Calculated properties

Li$_2$HgAl$_2$S$_5$ (Cm), (150) face / r²SCAN / surface energy σ: 0.53 J/m²
Sc$_6$Nb$_2$C$_7$ (Fm$\bar{3}$m) / r²SCAN / modulus of rigidity: 131 GPa / Young's modulus E: 316 GPa
Zr2N (I41/amd), (105) surface / r2SCAN+rVV10 / E$_{vac}$ − E$_F$: 2.91 eV
Fe3Ga2 (I4/mmm) / r²SCAN / K$_0$: 138 GPa
CuNiZrTe$_2$ (P3m1) / r2SCAN+rVV10 / ρ$_{calc}$: 7.30 g/cm³ / energy above the convex hull of competing phases: 171 meV atom⁻¹ / E$_{coh}$: 4.48 eV/atom / N(E$_F$): 0.55 per eV per atom
Zn2Ti3O8 (R-3m) / HSE06 / volume: 10.8 A^3/atom
(SF$_6$)(F$_2$) (C2/c) / HSE06 / calculated E$_g$^dir: 6.36 eV
SnGe$_2$O$_6$ (P4$_2$/mnm), (201) face / r2SCAN+rVV10 / surface energy σ: 1.33 J/m²
Mg$_5$Zr$_2$Rh$_3$ (P4/mmm) / r²SCAN / calculated band-gap energy: 0.00 eV
Cd$_2$Zn$_2$PSe$_2$I (Pc), start: r²SCAN / G0W0 from r2SCAN / minimum over k of E$_c$(k) − E$_v$(k) in r2SCAN-based G0W0: 2.38 eV / lowest direct bandgap relative to the fundamental bandgap (one-shot GW from r2SCAN): 0.00 eV
Mg3GeS4 (Cmmm) / r2SCAN+rVV10 / volume: 18.2 A^3/atom
enargite (Cu$_3$AsS$_4$), (210) face / r²SCAN / surface energy σ: 0.30 J/m²